r²SCAN ΔSCF on r²SCAN+rVV10 geometries predicts that a C atom (in C9H24N3Zr; bonded to 3 H and N; 3.3 Å above the adsorbate-free surface's top heavy atom) of the adsorbed product of the step O-H* + Zr(NEtMe)4 → O-Zr(NEtMe)3* + HNEtMe on α-cristobalite SiO2(101) surface with 4.9 single silanol groups per nm² (surface coverage 0.61 nm⁻²) (remark: not checked against measurements; the product may have lower forms) has a C 1s binding energy shift relative to C bonded to 3 H and N in gas-phase TEMAZ of 0.34 eV, an initial-state part of the C 1s shift (relative to C bonded to 3 H and N in gaseous Zr(NEtMe)4) of 0.75 eV and a final-state (screening) part of the C 1s shift (relative to C bonded to 3 H and N in gaseous Zr(NEtMe)4) of -0.41 eV.